ZrO2(-111) (monoclinic, fluorinated surface, 18.0 F/nm²), reaction Zr* + CO(g) → Zr(CO)* at a top Zr atom (originally bonded to already come out onto the surface, 6.4 Å from its site, and has 6 F), 1.33 nm² cell of a rebuilt version of the surface by r²SCAN+rVV10 (remark: not checked against measurements; a state may be metastable; the surface has many rebuilt forms, and lower ones may exist; the surface is metastable, as it has a lower form) -> reaction energy of the ligand's uptake -0.58 eV
(01-12) surface of InF3, reaction In* + F* + Si(CH3)3(OCH3)(g) → In(OCH3)* + SiF(CH3)3(g) at a top In atom (originally bonded to 6 F), 1.17 nm² supercell by r²SCAN+rVV10 (remark: not checked against measurements) -> reaction energy of the ligand's uptake -0.41 eV
fluorinated wurtzite ZnO(10-10), with 11.9 F per nm², reaction Zn(OH)* + F* + H2O(g) → Zn(OH)2* + HF(g) at a top Zn atom (originally bonded to 4 F and 1 O), 1.34 nm² cell by RPBE//r²SCAN+rVV10 (remark: not checked against measurements; the surface is metastable, as it has a lower form) -> reaction energy of the ligand's uptake 0.23 eV
(100) surface of β-ZrF4 with one ZrF4 unit added, reaction Zr* + F* + HCl(g) → ZrCl* + HF(g) at the added Zr atom (originally bonded to 6 F), 1.54 nm² supercell by ωB97M-V//r²SCAN+rVV10 (remark: not checked against measurements) -> reaction energy of the ligand's uptake 0.29 eV
β-PbF2 (111) facet, reaction Pb* + F* + Hhfac(g) → Pb(hfac)* + HF(g) at a top Pb atom (originally bonded to 7 F), 1.35 nm² supercell by ωB97M-V//r²SCAN+rVV10 (remark: not checked against measurements) -> reaction energy of the ligand's uptake -0.66 eV
amorphous Al2O3 with 7.2 F per nm², reaction Al(CH3)2* + F* + Al(CH3)3(g) → Al(CH3)3* + AlF(CH3)2(g) at a top Al atom (originally bonded to 2 O and 2 F), 1.11 nm² cell by ωB97M-V//r²SCAN+rVV10 (remark: not checked against measurements; a state may be metastable; one patch of a glass that a learned potential made; the surface is metastable, as it has a lower form) -> reaction energy of the ligand's uptake 1.11 eV
clean a-HfO2, reaction Hf* + Htfac(g) → Hf(tfac)* + H* (on O) (tfac = trifluoroacetylacetonate) at a top Hf atom (originally bonded to 5 O), 1.19 nm² supercell by HSE06-D3(BJ)//r²SCAN+rVV10 (remark: not checked against measurements; one patch of a glass that a learned potential made) -> reaction energy of the ligand's uptake -3.29 eV
(10-14) surface of NiCl2, reaction Ni* + PF3(g) → Ni(PF3)* at a top Ni atom (originally bonded to 5 Cl), 1.44 nm² supercell by RPBE//r²SCAN+rVV10 (remark: not checked against measurements) -> reaction energy of the ligand's uptake -0.14 eV
amorphous form of AlF3, reaction Al* + F* + SiH4(g) → AlH* + SiH3F(g) at a top Al atom (originally bonded to 5 F), 1.39 nm² supercell by ωB97M-V//r²SCAN+rVV10 (remark: not checked against measurements; one site of one small amorphous model) -> reaction energy of the ligand's uptake 0.58 eV
(110) surface of MgF2, reaction Mg* + NH3(g) → Mg(NH3)* at a top Mg atom (originally bonded to 5 F), 1.58 nm² supercell by RPBE//r²SCAN+rVV10 (remark: not checked against measurements) -> reaction energy of the ligand's uptake -0.89 eV
(10-14) surface of CoCl2, reaction Co(CH3)* + Cl* + CH4(g) → Co(CH3)2* + HCl(g) at a top Co atom (originally bonded to 5 Cl), 1.49 nm² supercell by HSE06-D3(BJ)//r²SCAN+rVV10 (remark: not checked against measurements; another spin state is close in energy; its electronic state is in doubt) -> reaction energy of the ligand's uptake 3.04 eV
β-ZrF4 (100) facet, reaction ZrCl3* + F* + SiCl4(g) → ZrCl4* + SiFCl3(g) at a top Zr atom (originally bonded to 6 F), 1.54 nm² supercell by RPBE//r²SCAN+rVV10 (remark: not checked against measurements; a state may be metastable) -> reaction energy of the ligand's uptake 0.45 eV
β-Si3N4(0001) with 6.0 F and 6.0 NH per nm², reaction Si* + F* + SiCl4(g) → SiCl* + SiFCl3(g) at a top Si atom (originally bonded to 3 N and 1 F), 1.50 nm² cell by rev-vdW-DF2//r²SCAN+rVV10 (remark: not checked against measurements) -> reaction energy of the ligand's uptake 0.11 eV
GaN(0001), with three Cl for every four top Ga atoms, reaction Ga* + Cl* + Hacac(g) → Ga(acac)* + HCl(g) at a top Ga atom (originally bonded to 3 N and 2 Cl), 1.05 nm² supercell by ωB97M-V//r²SCAN+rVV10 (remark: not checked against measurements; the polar slab has an unscreened field) -> reaction energy of the ligand's uptake -0.36 eV
bare anatase TiO2(101), reaction Ti* + H(Me2amd)(g) → Ti(Me2amd)* + H* (on O) (Me2amd = N,N'-dimethylacetamidinate) at a top Ti atom (originally bonded to 5 O), 1.55 nm² supercell by RPBE//r²SCAN+rVV10 (remark: not checked against measurements; a state may be metastable) -> reaction energy of the ligand's uptake 0.62 eV
(100) surface of HfF4, reaction Hf* + F* + iPrOH(g) → Hf(OiPr)* + HF(g) at a top Hf atom (originally bonded to 6 F), 1.52 nm² supercell by ωB97M-V//r²SCAN+rVV10 (remark: not checked against measurements) -> reaction energy of the ligand's uptake -0.20 eV
fluorinated bixbyite Y2O3(111), with 3.1 F per nm², reaction Y* + F* + HCl(g) → YCl* + HF(g) at a top Y atom (originally bonded to 3 O and 3 F), 1.94 nm² cell by HSE06-D3(BJ)//r²SCAN+rVV10 (remark: not checked against measurements) -> reaction energy of the ligand's uptake -0.17 eV
amorphous form of AlOF, reaction Al* + pyridine(g) → Al(py)* (py = pyridine) at a top Al atom (originally bonded to 4 F and 2 O), 1.39 nm² cell of a rebuilt version of the surface by HSE06-D3(BJ)//r²SCAN+rVV10 (remark: not checked against measurements; a state may be metastable; one site of one small amorphous model) -> reaction energy of the ligand's uptake -1.42 eV
ScF3(100) (5-fold-coordinated site), reaction ScCl* + F* + SiCl4(g) → ScCl2* + SiFCl3(g) at a top Sc atom (originally bonded to 5 F), 1.62 nm² supercell by rev-vdW-DF2//r²SCAN+rVV10 (remark: not checked against measurements; a state may be metastable) -> reaction energy of the ligand's uptake -0.05 eV
sixfold-coordinated site on GaF3(01-12), reaction Ga* + F* + SiCl4(g) → GaCl* + SiFCl3(g) at a top Ga atom (originally bonded to 6 F), 2.01 nm² supercell by RPBE//r²SCAN+rVV10 (remark: not checked against measurements) -> reaction energy of the ligand's uptake -0.58 eV
(110) surface of ZnF2, reaction Zn* + TMEDA(g) → Zn(TMEDA)* (TMEDA = tetramethylethylenediamine) at a top Zn atom (originally bonded to 5 F), 1.65 nm² supercell by HSE06-D3(BJ)//r²SCAN+rVV10 (remark: not checked against measurements) -> reaction energy of the ligand's uptake -2.38 eV
ZrO2(-111) (monoclinic, fluorinated surface, 18.0 F/nm²), reaction ZrCl2* + F* + SiCl4(g) → ZrCl3* + SiFCl3(g) at a top Zr atom (originally bonded to already come out onto the surface, 6.4 Å from its site, and has 6 F), 1.33 nm² cell of a rebuilt version of the surface by HSE06-D3(BJ)//r²SCAN+rVV10 (remark: not checked against measurements; the surface has many rebuilt forms, and lower ones may exist; the surface is metastable, as it has a lower form) -> reaction energy of the ligand's uptake -0.29 eV
δ-ZnCl2 cut to expose its (100) plane, reaction Zn* + N2H4(g) → Zn(N2H4)* at a top Zn atom (originally bonded to 4 Cl), 1.82 nm² supercell by HSE06-D3(BJ)//r²SCAN+rVV10 (remark: not checked against measurements) -> reaction energy of the ligand's uptake -0.82 eV
amorphous form of HfOF2, reaction Hf* + F* + CH4(g) → Hf(CH3)* + HF(g) at a top Hf atom (originally bonded to 6 F), 1.39 nm² supercell by ωB97M-V//r²SCAN+rVV10 (remark: not checked against measurements; one site of one small amorphous model) -> reaction energy of the ligand's uptake 2.31 eV
α-cristobalite SiO2(101) with an F coverage of 4.9 nm⁻², reaction Si* + F* + HNMe2(g) → Si(NMe2)* + HF(g) at a top Si atom (originally bonded to 3 O and 1 F), 1.63 nm² supercell by RPBE//r²SCAN+rVV10 (remark: not checked against measurements) -> reaction energy of the ligand's uptake 1.00 eV
(001) surface of SnF4, reaction SnCl3* + F* + SiCl4(g) → SnCl4* + SiFCl3(g) at a top Sn atom (originally bonded to 6 F), 1.65 nm² supercell by RPBE//r²SCAN+rVV10 (remark: not checked against measurements; a state may be metastable) -> reaction energy of the ligand's uptake -0.35 eV
(0001) surface of LaF3, reaction La(CO)* + CO(g) → La(CO)2* at a top La atom (originally bonded to 9 F), 1.33 nm² supercell by RPBE//r²SCAN+rVV10 (remark: not checked against measurements; a state may be metastable) -> reaction energy of the ligand's uptake 3.31 eV
AlN(0001), with three F for every four top Al atoms, reaction Al* + F* + Hhfac(g) → Al(hfac)* + HF(g) at a top Al atom (originally bonded to 3 N and 3 F), 1.33 nm² cell by rev-vdW-DF2//r²SCAN+rVV10 (remark: not checked against measurements; the polar slab has an unscreened field) -> reaction energy of the ligand's uptake -1.38 eV
fluorinated beta-Ga2O3(010), 11.6 F/nm², reaction Ga(dmae)* + F* + Hdmae(g) → Ga(dmae)2* + HF(g) (dmae = 2-dimethylaminoethoxide) at a top Ga atom (originally bonded to 3 F and 2 O), 1.37 nm² supercell by ωB97M-V//r²SCAN+rVV10 (remark: not checked against measurements; a state may be metastable; the surface is metastable, as it has a lower form) -> reaction energy of the ligand's uptake -0.73 eV
(110) surface of NiF2, reaction Ni* + F* + CH4(g) → Ni(CH3)* + HF(g) at a top Ni atom (originally bonded to 5 F), 1.20 nm² supercell by ωB97M-V//r²SCAN+rVV10 (remark: not checked against measurements) -> reaction energy of the ligand's uptake 2.33 eV